Simulation summary

With HSE06 on r2SCAN geometries, we obtain for a hydroxyl's H at interstitial H (charge +1) in amorphous In-Ga-Zn oxide (In:Ga:Zn = 2:1:3) (remark: such values missed their lab check, which had only other elements; a learned potential made the glass; some sites include a lasting rearrangement of the glass) a ²H quadrupole coupling e²qQ/h (C_Q), average magnitude over 8 sites of 0.216 MHz, a minimum magnitude of the ²H quadrupolar coupling constant C_Q over 8 sites of 0.146 MHz, a ²H quadrupole coupling e²qQ/h (C_Q), largest magnitude among 8 sites of 0.284 MHz and a site-to-site variation in the absolute ²H quadrupole coupling constant C_Q (1σ, 8 sites) of 0.052 MHz.